Calculated properties

formula	system	functional	remark	ΔE(free molecule + empty glass → pre-reaction complex) [eV]
amorphous As2Se3	reaction Se-Se + HCl → Se-Cl + H-Se of one molecule with one Se-Se bond, at one 2.36 Å bond picked for a low transition state, with the attacked Se bonded to 1 Se and 1 As, and the leaving Se to 1 Se and 1 As at an angle of 99° to the bond	r2SCAN+rVV10	not checked against measurements; a learned potential made the glass	0.21
GeSe2 in the amorphous state	reaction Se-Se + HCl → Se-Cl + H-Se of one molecule with one Se-Se bond, at one 2.34 Å bond picked for a low transition state and for a low product, with the attacked Se bonded to 1 Se and 1 Ge, and the leaving Se to 1 Se and 1 Ge at an angle of 101° to the bond	rev-vdW-DF2 on r2SCAN+rVV10 geometries	not checked against measurements; a learned potential made the glass; counted from a lower form of the glass	-0.44
silicon-rich hydrogenated amorphous silicon nitride (SiN:H) with 13% H (modelled as Si52N56H16)	reaction Si-H + NH3 → Si-NH2 + H2 of one molecule with one Si-H bond, at one 1.49 Å bond picked for a low product, with the attacked Si bonded to 1 H, 2 N and 1 Si, and the leaving H to 1 Si	r2SCAN on r2SCAN+rVV10 geometries	not checked against measurements; the glass is a bond-switching model	-0.21
BPSG dielectric containing three boron and two phosphorus atoms per 14 silicon atoms (represented by Si28B6P4O75)	reaction P=O + H2 → P(H)-OH of one molecule with one P=O bond, one 1.45 Å P=O double bond chosen for a low-energy product, attacked P bonded to 4 O, the doubly bonded O bonded to 1 P	r2SCAN+rVV10	not checked against measurements; the glass is a bond-switching model	0.33
a-Si:H with 10 at.% H (H12Si108 model)	reaction Si-H + CH3OH → Si-OCH3 + H2 of one molecule with one Si-H bond, a single Si–H bond, 1.49 Å, chosen for a low product, whose attacked Si has 1 H and 3 Si nearest neighbours and whose leaving H has 1 Si	rev-vdW-DF2 on r2SCAN+rVV10 geometries	not checked against measurements; a learned potential made the glass; some cells of the glass have a lower form	-0.13
amorphous GeSe	reaction Ge-Ge + HCl → Ge-Cl + H-Ge of one molecule with one Ge-Ge bond, at one 2.52 Å bond picked as typical, with the attacked Ge bonded to 4 Ge, and the leaving Ge to 2 Se and 2 Ge at angles of 85°, 114° and 120° to the bond	r2SCAN on r2SCAN+rVV10 geometries	not checked against measurements; a learned potential made the glass	0.82
TeO2 in the amorphous state	reaction Te-O + NH3 → Te-NH2 + H-O of one molecule with one Te-O bond, representative scissile bond of 1.99 Å, attacked Te center 4-fold coordinated by O, departing O 2-fold by Te with a bond angle of 123°	rev-vdW-DF2 on r2SCAN+rVV10 geometries	not checked against measurements; a learned potential made the glass; other bonds change too	0.28
porous low-k organosilicate glass (SiCOH) with two methyl groups per three Si atoms (simulated as Si27C18O45H54)	reaction Si-O + CH3OH → Si-OCH3 + H-O of one molecule with one Si-O bond, one representative site, d(Si–O) = 1.62 Å, ∠Si–O–Si = 139°, attacked Si bound to 3 O + 1 C, leaving O to 2 Si	r2SCAN on r2SCAN+rVV10 geometries	not checked against measurements; the glass is a bond-switching model	-0.20
CaMgSi2O6 in the amorphous state	reaction Ca-O + H2 → Ca-H + H-O of one molecule with one Ca-O bond, one typical bond of length 2.33 Å, attacked Ca linked to 8 O, leaving O linked to 1 Si, 1 Mg and 2 Ca making 84°, 91° and 140° with the bond	PBE0-D3(BJ) on r2SCAN+rVV10 geometries	not checked against measurements; a learned potential made the glass; the search is unsure in glasses with a metal	0.51
TiO2 in the amorphous state	reaction Ti-O + H2S → Ti-SH + H-O of one molecule with one Ti-O bond, for one representative 2.17 Å Ti–O bond, attacked Ti coordinated by 6 O, leaving O by 3 Ti, at 102° and 112° to the breaking bond	PBE0-D3(BJ) on r2SCAN+rVV10 geometries	not checked against measurements; a learned potential made the glass; other bonds change too; the search is unsure in glasses with a metal; includes a lasting rearrangement of the glass	3.08
BSG (Si30B8O72, B:Si = 4:15)	reaction B-O + H2 → B-H + H-O of one molecule with one B-O bond, single site chosen for a low-energy product: bond length 1.38 Å, B under attack with 3 O neighbors, departing O with 2 B neighbors and a bond angle of 130°	r2SCAN on r2SCAN+rVV10 geometries	not checked against measurements; the glass is a bond-switching model	-0.03
InGaZnO4 in the amorphous state	reaction Zn-O + NH3 → Zn-NH2 + H-O of one molecule with one Zn-O bond, one representative bond (d = 1.97 Å), attacked Zn with 5 O neighbours, leaving O with 1 Ga, 1 Zn and 1 In neighbours at 99° and 126° to the bond	PBE0-D3(BJ) on r2SCAN+rVV10 geometries	not checked against measurements; a learned potential made the glass; other bonds change too; the search is unsure in glasses with a metal	0.72
amorphous HfSiO4	reaction Hf-O + HBr → Hf-Br + H-O of one molecule with one Hf-O bond, at one 2.11 Å bond picked as typical, with the attacked Hf bonded to 6 O, and the leaving O to 1 Si and 2 Hf at angles of 92° and 135° to the bond	r2SCAN on r2SCAN+rVV10 geometries	not checked against measurements; a learned potential made the glass; the search is unsure in glasses with a metal	1.90
SrTiO3 in the amorphous state	reaction Sr-O + H2 → Sr-H + H-O of one molecule with one Sr-O bond, one representative site: d(Sr–O) = 2.36 Å, attacked Sr neighbors 8 O, leaving O neighbors 1 Ti + 3 Sr, ∠Sr–O–X = 102°, 110°, 118° from this bond	r2SCAN+rVV10	not checked against measurements; a learned potential made the glass; the search is unsure in glasses with a metal	0.08
SnO2 in the amorphous state	reaction Sn-O + NH3 → Sn-NH2 + H-O of one molecule with one Sn-O bond, for cleavage of one 2.05 Å bond selected for a low transition-state energy, where the attacked Sn has 5 O neighbors and the departing O has 3 Sn neighbors, with angles of 106° and 126° to the bond at that O	rev-vdW-DF2 on r2SCAN+rVV10 geometries	not checked against measurements; a learned potential made the glass; other bonds change too; the search is unsure in glasses with a metal	0.08
Zn2SiO4 in the amorphous state	reaction Zn-O + H2 → Zn-H + H-O of one molecule with one Zn-O bond, one representative site: d(Zn–O) = 2.07 Å, attacked Zn neighbors 5 O, leaving O neighbors 1 Si + 3 Zn, ∠Zn–O–X = 96°, 117°, 121° from this bond	r2SCAN+rVV10	not checked against measurements; a learned potential made the glass; the search is unsure in glasses with a metal	0.78
H-containing amorphous SiOCN (11 at.% H, simulated as Si40O40N18C10H14)	reaction Si-C + CH3OH → Si-OCH3 + H-C of one molecule with one Si-C bond, one representative bond, r = 1.88 Å, attacked atom Si (neighbors O ×2, N ×1, C ×1), leaving atom C (neighbors H ×2, Si ×2, angles to the bond 106°/106°/129°)	rev-vdW-DF2 on r2SCAN+rVV10 geometries	not checked against measurements; the glass is a bond-switching model	0.14
WO3 in the amorphous state	reaction W-O + H2O → W-OH + H-O of one molecule with one W-O bond, single site chosen for a low-energy product: bond length 1.84 Å, W under attack with 4 O neighbors, departing O with 2 W neighbors and a bond angle of 122°	rev-vdW-DF2 on r2SCAN+rVV10 geometries	not checked against measurements; a learned potential made the glass; other bonds change too; its cells are open ones, with large voids; the search is unsure in glasses with a metal	-0.51
Y2O3 in the amorphous state	reaction Y-O + NH3 → Y-NH2 + H-O of one molecule with one Y-O bond, one typical site with d(Y–O) = 2.44 Å, CN(attacked Y) = 6 O, CN(leaving O) = 4 Y, ∠Y–O–Y = 100°, 106° and 142° to this bond	r2SCAN+rVV10	not checked against measurements; a learned potential made the glass; other bonds change too; the search is unsure in glasses with a metal; counted from a lower form of the glass	-0.04
normal-density SiO2 continuous random network generated by bond switching	reaction Si-O + HCl → Si-Cl + H-O of one molecule with one Si-O bond, representative scissile bond of 1.62 Å, attacked Si center 4-fold coordinated by O, departing O 2-fold by Si with a bond angle of 127°	r2SCAN on r2SCAN+rVV10 geometries	not checked against measurements; the glass is a bond-switching model	-0.07
amorphous SiOₓ with x = 1.75 (modelled as Si40O70)	reaction Si-O + H2 → Si-H + H-O of one molecule with one Si-O bond, at one 1.65 Å bond picked for a low transition state, with the attacked Si bonded to 3 O and 1 Si, and the leaving O to 2 Si at an angle of 135° to the bond	PBE0-D3(BJ) on r2SCAN+rVV10 geometries	not checked against measurements; the glass is a bond-switching model	-0.13
hydrogenated amorphous silicon carbide (a-SiC:H, 42 at.% H, Si40C44H60 cell)	reaction Si-Si + CH3OH → Si-OCH3 + H-Si of one molecule with one Si-Si bond, attack on Si bonded to 3 C and 1 Si at one representative 2.47 Å bond, displacing Si bonded to 3 C and 1 Si at 101°, 110° and 119° to the breaking bond	r2SCAN+rVV10	not checked against measurements; the glass is a bond-switching model	1.96
Si32C16O48H32 supercell representing OSG (SiCOH) with one CH2 bridge per three oxygen bridges	reaction Si-C + HBr → Si-Br + H-C of one molecule with one Si-C bond, one bond chosen as representative, 1.85 Å long, coordination 2 O + 2 C at the attacked Si and 2 H + 2 Si at the leaving C, angles to the bond at that C 110°, 110°, 111°	r2SCAN on r2SCAN+rVV10 geometries	not checked against measurements; the glass is a bond-switching model	-0.25
GeS2 in the amorphous state	reaction S-S + HBr → S-Br + H-S of one molecule with one S-S bond, single bond picked as typical, 2.06 Å, attacked S with S/Ge neighbour counts 1/1, leaving S with S/Ge counts 1/1, angle 94° to the bond	rev-vdW-DF2 on r2SCAN+rVV10 geometries	not checked against measurements; a learned potential made the glass	-0.42
OH-containing amorphous SiO2 (OH/Si molar ratio 1/6, cell composition Si36O75H6)	reaction Si-O + CH3OH → Si-OCH3 + H-O of one molecule with one Si-O bond, local geometry of one site selected for a low transition state: Si–O 1.63 Å, Si–O–Si 136°, 4 O nearest neighbours at the attacked Si, 2 Si at the leaving O	PBE0-D3(BJ) on r2SCAN+rVV10 geometries	not checked against measurements; the glass is a bond-switching model; other bonds change too	-0.18
amorphous Y2Si2O7	reaction Y-O + NH3 → Y-NH2 + H-O of one molecule with one Y-O bond, at one 2.3 Å bond picked as typical, with the attacked Y bonded to 7 O, and the leaving O to 4 Y at angles of 98°, 105° and 125° to the bond	PBE0-D3(BJ) on r2SCAN+rVV10 geometries	not checked against measurements; a learned potential made the glass; other bonds change too; the search is unsure in glasses with a metal	-0.31